Computed values

reaction W(CO)6(g) + chd(g) → W(s) + C6H6(g) + 1/2 CHCCHCHCCH(g) + 3 CO2(g), chd: 1,3-cyclohexadiene; RPBE//rev-vdW-DF2 (remark: this method missed its lab check, putting depositions too far uphill); reaction energy (electronic): -0.22 eV; Gibbs free energy of reaction at 200 °C and 1 bar partial pressure of each gas: -1.64 eV; Gibbs free energy of reaction at 300 °C and 1 bar partial pressure of each gas: -1.92 eV; Gibbs free energy of reaction at 400 °C and 1 bar partial pressure of each gas: -2.20 eV
Ta substituting for Sc at the Σ3 (112)[1-10] symmetric tilt grain boundary in L1_2 Al3Sc, substituted for Sc where the boundary is most open, one solute atom per 1.64 nm² of grain boundary; r2SCAN (remark: not checked against measurements); E_seg vs. substitutional solute in bulk Al3Sc (E_seg < 0: segregation favored): -0.07 eV
amorphous SiO2 surface with 1.4 free OH/nm², etch step (*O)2SiF2 + Cl2(g) → (*O)SiClF2 + *OCl (Cl2 breaking the Si-O back bond; once the site has reacted with 1 HF), at the Si atom initially bonded to two F (1.58, 1.58 Å) and two O (1.59, 1.61 Å), 1.61 Å bond cleaved, 1.45 nm² surface cell; r2SCAN+rVV10 (remark: one patch of a glass that a learned potential made; one site of one small amorphous model; other bonds change too; the surface is metastable, as it has a lower form; charges from the smooth valence density); total Bader charge of the gas-derived atoms at the transition state: -0.29 e; Σq_Bader (gas-derived atoms, products adsorbed): -0.54 e
zinc-blende BN, Mg at the B position, charge 0, spin 1/2, about C3v symmetry, nucleus: B with 4 N at 1.55 to 1.57 Å, 2.74 Å from the atom with the most spin, mean of 3 alike; HSE06 (remark: in a test radical the isotropic part was over 25% off the all-electron value); isotropic hyperfine parameter a for ¹¹B: -4.46 MHz; axial part b of the boron-11 hyperfine tensor (where A∥ = a + 2b): 0.58 MHz
formation of cyclo[C(CH2CH2)CHCHCHCH]* and H* from adsorbed C5H4Et on Ir(100); rev-vdW-DF2; transition-state C–H bond length for the bond being broken: 1.44 Å; ν_imag of the transition state (magnitude, slab frozen): 816 1/cm; total net Bader charge of the adsorbed species in the TS geometry: -0.11 e; zero-point vibrational energy correction to the forward reaction barrier: -0.15 eV
diffusion of the O interstitial or interstitialcy along the Σ11 (113)[1-10] symmetric tilt grain boundary in rock-salt TiN; r2SCAN (remark: not checked against measurements); segregation energy referenced to the identical defect in bulk TiN (negative values favor segregation): -6.40 eV
4H-SiC in P63mc, Al on C's site, on the hexagonal site of C, net spin 1 μB at charge 0 and 0 μB at charge -1, in a metastable form at charge -1; HSE06 (remark: the same atoms are lower as another defect; such values missed their lab check); Franck–Condon shift dFC in charge state 0, from the geometry of charge state -1: 0.36 eV; electron–phonon coupling strength (Huang–Rhys factor) in charge state 0, from the geometry of charge state -1: 5.2; effective phonon energy ħΩ in charge state 0, along the 0/-1 configuration coordinate: 59 meV; Franck–Condon shift dFC in charge state -1, from the geometry of charge state 0: 0.37 eV; electron–phonon coupling strength (Huang–Rhys factor) in charge state -1, from the geometry of charge state 0: 5.2; effective phonon energy ħΩ in charge state -1, along the 0/-1 configuration coordinate: 62 meV
the product complex of the gas-phase ligand exchange Rh(CH2CHCH2)(CO)2 + SiCl(CH3)3 → RhCl(CO)2 + Si(CH2CHCH2)(CH3)3, singlet; r2SCAN-D4//ωB97X-D3(BJ) (remark: not checked against measurements); relative enthalpy ΔH at 298 K (isolated reactants taken as zero): 14.4 kJ mol⁻¹
gas-phase ligand exchange between SiH(CH3)3 and SiH3N(CH3)2 to give SiH(CH3)2(N(CH3)2) and SiH3CH3; r2SCAN-D4//ωB97X-D3(BJ) (remark: not checked against measurements); ΔH‡ (298 K, singlet path, vs. separated reactants): 185.4 kJ mol⁻¹
Ru(acac)2(CO)2 adsorbed on Al-terminated RuAl(100) precovered with 2.5 CH3 per nm², 1.61 nm² cell, acac: acetylacetonate; RPBE//rev-vdW-DF2 (remark: the same calculation in rev-vdW-DF2 missed its lab check on clean surfaces); adsorption energy (negative values indicate binding): -1.70 eV; adsorption energy difference from the bare surface (positive if weaker): 0.50 eV
hydroxylated α-Al2O3(0001), with 15.3 bridging OH per nm², C atom (in a molecule with no bond to the surface; bonded to 3 H and C; one of 4 alike) of intact adsorbed Hf(NEtMe)4, coverage 0.73 per nm²; PBEsol ΔSCF on r2SCAN+rVV10 geometries (remark: not checked against measurements); C 1s binding energy shift relative to C bonded to 3 H and one C in gas-phase Hf(NEtMe)4: -0.40 eV
orthorhombic GeSe, Pd at the Ge position, μi = μi(pure element) for every species; r2SCAN+rVV10 with HSE06 band edges (remark: not checked against measurements); midgap formation energy: 0.58 eV; lowest-formation-energy charge state at midgap: -1 e
Hf2Si2O5N2 (amorphous), reaction Hf-O + H2 → Hf-H + H-O of one molecule with one Hf-O bond, site-averaged over 3 representative bonds; PBE0-D3(BJ) on r2SCAN+rVV10 geometries (remark: barely checked against measurements; a learned potential made the glass; probably about 0.2 eV too low, to judge by coupled cluster on molecules; the search is unsure in glasses with a metal; at some sites the attacked bond doesn't fully break); energy of the activated complex relative to the free gas and the bare glass: 1.94 eV
ZnO, defect pair of Na at the Zn position and N at the O position, q = +2, point group C1; PBEsol at r2SCAN's lattice; N–O bond length at the defect: 1.259 Å
monoclinic HfO2 in No. 14, defect pair of a H interstitial defect and Ca at the Hf position, charge 0, spin 1/2, about C1 symmetry, nucleus: Ca with 1 H at 2.18 Å and 7 O at 2.21 to 2.48 Å, part of the defect, 2.48 Å from the atom with the most spin; r2SCAN on HSE06 geometries (remark: this charge is never the stable one; the sign means little, as η is near 1); calcium-43 NQCC: -1.45 MHz
Co GB diffusion, Σ5 (001) twist boundary in fcc Cu; RPBE (remark: the same calculation in r2SCAN missed its lab check); relative stability of substitutional Co (energy above the lowest-energy Co state there): 0.00 eV; excess energy of the Co_Cu–V_Cu defect complex over the most favorable Co state there: 0.44 eV; ΔE of the Co interstitial or interstitialcy vs. the most stable Co configuration there: 0.55 eV